First-principles data

Compound & Space group & Case & Theory & Remark & net spin moment [Bohr magnetons per atom] \\
\hline
intermetallic RuPt2Ni2Co5 & P4mm, No. 99 & - & PBEsol+SOC & - & 1.08 \\
intermetallic V2Co3Pt & C2, No. 5 & - & SOGGA11 & - & 0.33 \\
lanthanum ruthenium iron oxide LaRu2FeO6 & R3, No. 146 & - & HSE & doubtful & 0.30 \\
intermetallic CaV2In4 & I4/mmm, No. 139 & - & r²SCAN+rVV10 & not the ground state & 0.63 \\
barium strontium cobalt oxide BaSrCo2O6 & P4/mmm, No. 123 & initially P4/mmm & r²SCAN & - & 0.59 \\
intermetallic Pd2MnGa & Fm-3m, No. 225 & P = 10 GPa & GGA-PBEsol & - & 1.02 \\
iron manganese oxide FeMnO3 & P21/m, No. 11 & P = 12 GPa & r²SCAN & - & 1.40 \\
Co5Zn3 & Cmmm & - & GGA-PBEsol & - & 0.83 \\
Mn3Bi & Cmcm & - & MS-PBEl & - & 2.98 \\
Y3Ni2MnAl3 & P-62m & -2.25% biaxial strain in the (0001) plane & vdW-DF-cx & - & 0.33 \\
CdMnSSe & Pmm2, No. 25 & with the lattice vectors of CdZnSSe & r²SCAN & - & 1.25 \\
intermetallic TiMn2Fe5 & I4/mmm, No. 139 & (001)-plane biaxial strain: +1.5% & r²SCAN & doubtful & 2.40 \\
intermetallic La2SmAg & I4/mmm, No. 139 & - & r²SCAN & not the ground state & 1.95 \\
intermetallic Fe2Pd2Ni5 & C2/m, No. 12 & (010)-plane biaxial strain: -1.5% & HSE & - & 1.26 \\
manganese titanium sulfide MnTi2S4 & C2/m, No. 12 & P = 2 GPa & TM & - & 0.45 \\
calcium ruthenium cobalt oxide CaRuCoO6 & P-31m, No. 162 & - & r²SCAN & - & 0.52 \\
manganese rhodium germanide Mn2Rh3Ge & P63/mmc, No. 194 & - & LDA & not the ground state & 1.41 \\
HoSe (holmium monoselenide) & I4/mmm, No. 139 & +2% uniaxial strain parallel to [100] & GAM & - & 0.00 \\
RbReO3Cl & P21/m & - & revTPSS & - & 0.07 \\
U4Te3O4 & I4/mmm & +3% uniaxial strain along [001] & GGA-PBEsol & - & 0.90 \\
BaCr2As2O8 & P1, No. 1 & - & PBE+U & - & 0.61 \\
intermetallic Cr3Ni2 & P4/mmm, No. 123 & - & BEEF-vdW & doubtful & 1.09 \\
VNbO4 & P-421m & - & LDA & - & 0.33 \\
ruthenium cobalt silicide Ru3Co2Si5 & R-3m, No. 166 & - & N12 & - & 0.18 \\